Simulation summary

HSE06-D3(BJ)//r2SCAN+rVV10 predicts that the reaction Al* + 3 F* + 3 CH3SH(g) → Al vacancy + Al(SCH3)3(g) + 3 HF(g) at a top Al atom (originally bonded to 3 F and 3 O) on (0001) surface of fluorinated α-Al$_2$O$_3$, 10.2 F atoms/nm² (rebuilt surface geometry, in-plane cell area 1.37 nm²) (remark: r2SCAN+rVV10 missed its lab check on which materials etch; the surface has many rebuilt forms, and lower ones may exist) has an overall reaction energy per atom removed of 6.51 eV. ωB97M-V//r2SCAN+rVV10 gives the reaction Ga* + 3 F* + 2 NMe3(g) → Ga vacancy + GaF3(NMe3)2(g) at a top Ga atom (originally bonded to 5 F) on fivefold-coordinated site on GaF$_3$(01$\bar{1}$2) (2.01 nm² surface cell) (remark: not checked against measurements) an overall reaction energy per atom removed of 1.48 eV. HSE06-D3(BJ)//r2SCAN+rVV10 predicts that the reaction Hf* + 4 F* + 2 HNMe2(g) → Hf vacancy + HfF2(NMe2)2(g) + 2 HF(g) at a top Hf atom (originally bonded to 6 F; already out on the surface, 6.3 Å from its lattice site) on HfO$_2$($\bar{1}$11) (monoclinic, fluorinated surface, 18.3 F/nm²) (rebuilt surface geometry, in-plane cell area 1.31 nm²) (remark: r2SCAN+rVV10 missed its lab check on which materials etch; the surface has many rebuilt forms, and lower ones may exist; the surface is metastable, as it has a lower form) has an overall reaction energy per atom removed of 4.60 eV.